DFT results

Within rev-vdW-DF2, the elementary step CH3Br* + * → CH3* + Br* on Mo3Si(110) with Si termination is found to have a length of the breaking C-Br bond in the transition state of 2.62 Å, an abs(ν_imag) at the TS, rigid slab of 326 cm-1, a transition-state net Bader charge of the adsorbate of -0.35 e and an E_ZPE(TS) − E_ZPE(IS) of -0.09 eV.